According to r2SCAN, Ag5CuSn2 (Pmm2) (+0.5% uniaxial strain along [010]) has a longest distance from Sn to its first shell of neighbours of 3.055 Å and a mean transverse strain of -0.187 %. At the PBE level, intermetallic Ni3Cu3Sn2 (Amm2) (-4.5% (001) biaxial strain) shows a longest distance from Sn to its first shell of neighbours of 2.868 Å and a strain normal to the (001) plane of 6.559 %. At the PBE level, Si4Ge3Sn (Pm) (+0.75% biaxial strain in the (100) plane) shows a longest distance from Sn to its first shell of neighbours of 2.647 Å and a strain normal to the (100) plane of -0.207 %. At the PBEsol level, intermetallic Li2Ba2Cd3Sn3 (Cm) (-0.75% (100) biaxial strain) (remark: doubtful: the k-mesh, or the interpolation on it, may be too coarse) shows a longest distance from Sn to its first shell of neighbours of 3.025 Å and a strain normal to the (100) plane of 0.865 %. According to r2SCAN, intermetallic Cu4In3Sn (Pmm2) (uniaxial [001] strain of -2.4%) has a longest distance from Sn to its first shell of neighbours of 2.811 Å and a mean transverse strain of 1.017 %. At the r2SCAN level, SnSi5C6 (C2) (pressurized to 5 GPa) shows a longest distance from Sn to its first shell of neighbours of 2.114 Å and a change in volume of -2.261 %. At the PBE level, tin germanide (SnGe) (Pmm2) (uniaxial [010] strain of -2%) shows a longest distance from Sn to its first shell of neighbours of 2.817 Å and a mean transverse strain of 0.470 %. According to PBEsol, ε-Cu3Sn (Pmmn) (+1.2% (001) biaxial strain) has a longest distance from Sn to its first shell of neighbours of 2.760 Å and a strain normal to the (001) plane of -1.569 %.